First-principles data

According to r²SCAN+D3(BJ)-ATM, Mg4SnSiO8 (I-4) has a low-frequency dielectric constant of 9.
At the PBEsol level, NaBaOH (P4/nmm) shows a calculated band gap of 1.9 eV.